Simulation summary

Mo3Cr (P4/mmm), Nb substituting for Mo (14-fold site), 1 in 24 | OFR2 (remark: doubtful: it includes the strain energy of another functional's geometry) | substitution energy -0.31 eV
LaIrPdSb2 (Cmme), P-on-Sb substitution (4-fold site), 1-in-12 replacement | optB88-vdW (remark: doubtful: it includes the strain energy of another functional's geometry) | substitution energy -0.90 eV
Hf2ZrRhAu2Al3 (Amm2), Ti substituting for Zr, 1 in 4 | HSE06 (remark: doubtful: it includes the strain energy of another functional's geometry) | substitution energy 0.71 eV
CuIrS2 (P21/m), Pt-on-Ir substitution, 1-in-8 replacement | TM (remark: doubtful: it includes the strain energy of another functional's geometry) | substitution energy 0.56 eV
thortveitite-type Lu2Si2O7, S-on-O substitution (site 3 of 3), 1-in-28 replacement | r2SCAN+rVV10 | substitution energy 4.10 eV
Cd5ZnS4Se2 (P1), Cl-on-S substitution (site 1 of 4), 1-in-8 replacement | PBEsol | substitution energy 0.65 eV
V2Pt9Ag (P4/mmm), Ir-on-Pt substitution (site 1 of 4), 1-in-18 replacement | MACE-MPA-0 (machine-learned potential) | substitution energy 0.74 eV
hexagonal InGaO3 (P63/mmc), Ni-on-Ga substitution, 1-in-8 replacement | r2SCAN+rVV10 | substitution energy 3.77 eV
La2PtAl (R3m), Ga-on-Al substitution, 1-in-8 replacement | r²SCAN | substitution energy -0.23 eV
HfAt4 (P-1), Bi substituting for Hf, 1 in 6 | HSE06+D3(BJ) (remark: doubtful: it includes the strain energy of another functional's geometry) | substitution energy 3.21 eV
Hf3CP (Cmcm), S-on-C substitution, 1-in-6 replacement | PET-MAD-S 1.6 (machine-learned potential) | substitution energy -0.15 eV
V6RhSi (Pm-3), As-on-Si substitution, 1-in-4 replacement | HSE06 | substitution energy 0.19 eV
Ta7Mo (P2/m), W-on-Ta substitution (site 2 of 4), 1-in-28 replacement | r2SCAN+SOC | substitution energy -0.09 eV
Ba3Zn4Ga2 (C2/m), Al substituting for Zn (next to 2 Ga and 1 Zn), 1 in 12 | SG4 (remark: doubtful: it includes the strain energy of another functional's geometry) | substitution energy 0.00 eV
CaZrCu2 (P4/mmm), Ta substituting for Zr, 1 in 8 | BEEF-vdW (remark: doubtful: it includes the strain energy of another functional's geometry) | substitution energy 1.10 eV
RaCa2Sb2 (P-3m1), S-on-Sb substitution, 1-in-12 replacement | PBEsol | substitution energy -0.98 eV
melilite-type Eu2MgSi2O7, La-on-Eu substitution, 1-in-8 replacement | SevenNet-l3i5 (machine-learned potential) | substitution energy 0.03 eV
fluorite-type PtSn2, Re-on-Sn substitution, 1-in-16 replacement | rMS-RPBEl (remark: doubtful: it includes the strain energy of another functional's geometry) | substitution energy 3.15 eV
K3AlO3 (C2/m), Cd-on-Al substitution, 1-in-4 replacement | r²SCAN | substitution energy 7.16 eV
Mg2SiO4 (P-3m1), Sn substituting for Si, 1 in 6 | MS2 (remark: doubtful: it includes the strain energy of another functional's geometry) | substitution energy 4.77 eV
Hf5RuZn4 (P4/mmm), Zr-on-Hf substitution (site 1 of 3), 1-in-20 replacement | MACE-MPA-0 (machine-learned potential) | substitution energy -0.18 eV
Hf3Ge2 (P4/mbm), Mn-on-Ge substitution, 1-in-12 replacement | PBEsol | substitution energy 2.23 eV
AgZn2AlS4 (I-42m), Cd-on-Zn substitution, 1-in-8 replacement | r²SCAN | substitution energy 0.35 eV
Sc10Sn3Sb3 (P31m), Al-on-Sb substitution, 1-in-9 replacement | HSE06 | substitution energy 1.22 eV